{"formula": "CuSbAsTe", "sg": "R-3m, no. 166", "xc": "r²SCAN+rVV10", "L* value": 63, "a* (CIELAB colour)": 8, "b*": -6, "C* value in CIELAB color space": 10}
{"formula": "BaMgAs2", "sg": "I4/mmm, no. 139", "xc": "r²SCAN+rVV10", "L* value": 48, "a* (CIELAB colour)": 18, "b*": -13, "C* value in CIELAB color space": 22}
{"formula": "Sr2In3Bi3", "sg": "Pmmm, no. 47", "xc": "r²SCAN+rVV10", "L* value": 89, "a* (CIELAB colour)": 0.00, "b*": 1, "C* value in CIELAB color space": 1}
{"formula": "HfRu4Al3", "sg": "Pmmm, no. 47", "xc": "r2SCAN", "L* value": 66, "a* (CIELAB colour)": 0.00, "b*": -6, "C* value in CIELAB color space": 6}
{"formula": "MnPdTe2", "sg": "R3m, no. 160", "xc": "r²SCAN+rVV10", "L* value": 65, "a* (CIELAB colour)": 3, "b*": 14, "C* value in CIELAB color space": 15}
{"formula": "Nb3PdAu", "sg": "I4mm, no. 107", "xc": "r2SCAN", "L* value": 81, "a* (CIELAB colour)": -2, "b*": 1, "C* value in CIELAB color space": 2}
{"formula": "Rh4Si3Sb", "sg": "Pm", "xc": "r2SCAN", "L* value": 75, "a* (CIELAB colour)": 0.00, "b*": -1, "C* value in CIELAB color space": 1}
{"formula": "Nb2VGe2", "sg": "P4/mbm, no. 127", "xc": "r2SCAN", "L* value": 77, "a* (CIELAB colour)": 2, "b*": 2, "C* value in CIELAB color space": 3}
{"formula": "Ca3PdSn3Ge2", "sg": "P-62m, no. 189", "xc": "r2SCAN", "L* value": 78, "a* (CIELAB colour)": 1, "b*": 1, "C* value in CIELAB color space": 1}
{"formula": "Cs3Ag2Br6", "sg": "I4/mmm, no. 139", "xc": "r²SCAN+rVV10", "L* value": 32, "a* (CIELAB colour)": 5, "b*": 4, "C* value in CIELAB color space": 7}
{"formula": "TiIrPtAl", "sg": "I-4m2, no. 119", "xc": "r2SCAN", "L* value": 77, "a* (CIELAB colour)": 1, "b*": -3, "C* value in CIELAB color space": 3}
{"formula": "bismuth arsenide (BiAs)", "sg": "Fm-3m, no. 225", "xc": "r²SCAN+rVV10", "L* value": 98, "a* (CIELAB colour)": 0.00, "b*": 0.00, "C* value in CIELAB color space": 0.00}
{"formula": "LaYNi2P2", "sg": "P-3m1, no. 164", "xc": "r2SCAN", "L* value": 68, "a* (CIELAB colour)": -2, "b*": 1, "C* value in CIELAB color space": 2}
{"formula": "YMg5Ni", "sg": "Cmcm, no. 63", "xc": "r2SCAN", "L* value": 88, "a* (CIELAB colour)": -1, "b*": 1, "C* value in CIELAB color space": 1}
{"formula": "LiPdCd2", "sg": "Fm-3m, no. 225", "xc": "r2SCAN", "L* value": 92, "a* (CIELAB colour)": -2, "b*": 34, "C* value in CIELAB color space": 34}
{"formula": "Sc2Ni2Ag", "sg": "P4/mbm, no. 127", "xc": "r2SCAN", "L* value": 79, "a* (CIELAB colour)": -1, "b*": 3, "C* value in CIELAB color space": 3}
{"formula": "Nb2Mo3", "sg": "P4/mmm, no. 123", "xc": "r2SCAN", "L* value": 80, "a* (CIELAB colour)": 1, "b*": 0.00, "C* value in CIELAB color space": 1}
{"formula": "RhAgSn4", "sg": "I4/mcm, no. 140", "xc": "r2SCAN", "L* value": 83, "a* (CIELAB colour)": 2, "b*": 0.00, "C* value in CIELAB color space": 2}
{"formula": "Hf2Zr3TiN6", "sg": "C2/m", "xc": "r2SCAN", "L* value": 93, "a* (CIELAB colour)": -3, "b*": 16, "C* value in CIELAB color space": 16}
{"formula": "Sr3RhC4", "sg": "C2/m, no. 12", "xc": "r2SCAN", "L* value": 60, "a* (CIELAB colour)": -3, "b*": 0.00, "C* value in CIELAB color space": 3}
{"formula": "YPd4Zn8", "sg": "I4/mmm, no. 139", "xc": "r2SCAN", "L* value": 84, "a* (CIELAB colour)": 0.00, "b*": 10, "C* value in CIELAB color space": 10}
{"formula": "NpAm2O6", "sg": "P-3m1, no. 164", "xc": "r²SCAN+U", "L* value": 42, "a* (CIELAB colour)": -2, "b*": 1, "C* value in CIELAB color space": 2}
{"formula": "Zr2AuIn", "sg": "P4/mmm, no. 123", "xc": "r2SCAN", "L* value": 73, "a* (CIELAB colour)": 1, "b*": 1, "C* value in CIELAB color space": 1}
{"formula": "SrPd3In3", "sg": "P63/m", "xc": "r2SCAN", "L* value": 85, "a* (CIELAB colour)": 0.00, "b*": 11, "C* value in CIELAB color space": 11}